DFT results

tantalum molybdenum nitride TaMoN2 (P-3m1)
functional: PBEsol
unit-cell parameter a: 2.863 Å
lattice constant c: 5.734 Å
density ρ: 12.44 g/cm³
average distance from each atom to its closest neighbor: 2.183 Å
smallest interatomic separation: 2.179 Å

BiInI2Br4 (P1), freestanding sheet, thickness of 2 layers
functional: rVV10
average distance from each atom to its closest neighbor: 2.833 Å
distance between the outermost atomic planes: 10.21 Å
average interlayer distance d: 6.532 Å